formula  system  theory  remark  energy difference between heaped or upright and flat-lying structures (former minus latter) [eV]
adsorbed tungsten cluster of 4 atoms on clean IrO2(110)  no reaction with the surface  RPBE  the same calculation in r2SCAN+rVV10 missed its lab check; may include a change of the surface itself; a larger cell may hold a lower, longer shape; rests on an intact structure that is metastable against reacting with the surface; the thin slab distorts  -0.36
cluster of 4 Ni atoms on adsorbate-free Si(100) in the p(2×2) buckled-dimer reconstruction  no reaction with the surface  r2SCAN+rVV10  this method missed its lab check; an atom lies within the surface; may include a change of the surface itself; the lowest form lies wholly beneath the top layer; rests on an intact structure that is metastable against reacting with the surface; the flat form may be barely stable, or a saddle; the flat form isn't level  1.73
a 4-atom Pd cluster on β-Si3N4(10-10) with 4.5 NH2 and 4.5 NH per nm²  unreacted with the surface  r2SCAN+rVV10  this method missed its lab check; the flat form isn't level  -0.21
adsorbed niobium cluster of 6 atoms on clean ZrN(100)  no reaction with the surface  PBEsol  the same calculation in r2SCAN+rVV10 missed its lab check  1.13